Computed values

Task: estimate the r2SCAN molecular dynamics result for a primary Ge recoil in ordered Si0.5Ge0.5 in F-43m, cubic (E_PKA = 22.6 eV, one run, T = 0 K, 144 atoms, CN = 4 (Si), initial velocity along [-0.2 -1 -0.57], 29° off the PKA→bonded neighbor vector, impact parameter b = 1.2 Å to Si 2.1 Å ahead).
Answer: number of vacant Ge sites left 0.00, number of vacant Si sites left 1, number of atoms left out of place (interstitial, shifted or on another element's site) 1, number of atoms that took a like atom's site 0.00 and final distance of the struck atom from its site 0.3 Å

Q: What does r2SCAN molecular dynamics give for a recoiling Ge atom in Ge in Fd-3m (bonded to 4 Ge, 144-atom cell at 0 K, kicked along [-1 0.19 0], 47° from pointing at a bonded neighbour, on a line that passes 1.5 Å from the Ge atom 4.5 Å ahead, one trajectory after a recoil of 20.6 eV)?
A: The number of vacant Ge sites left is 1, the number of atoms left out of place (interstitial, shifted or on another element's site) is 1, the number of atoms that took a like atom's site is 3 and the final distance of the struck atom from its site is 5.4 Å.